Simulation summary

1. rhombohedral LaYAl2O6 [R32]: HSE06@PBE calculated band-gap energy 6.68 eV